Calculated properties

Task: estimate the hybrid DFT (HSE06) result for an atomically thin sheet of Bi2 Sb2 Se3 Te3.
Answer: ionization energy 5.67 eV